First-principles data

dissociation of adsorbed CH₂CH into adsorbed C₂H₂ and H on Mo(321) by rev-vdW-DF2 (remark: not checked against measurements) => energy of reaction with all species adsorbed separately -0.92 eV